Computed values

the reaction Zr(CH3)CpCl2* + H* → ZrCpCl2* + CH4* on Al-terminated D023-ZrAl3(110) by rev-vdW-DF2 -> length of the breaking Zr-C bond in the transition state 2.51 angstrom, d(C–H) at the transition state for the incipient bond 1.49 angstrom, abs(ν_imag) at the TS, rigid slab 899 cm⁻¹, transition-state net Bader charge of the adsorbate -1.16 e, zero-point energy contribution to the forward activation barrier 0.02 eV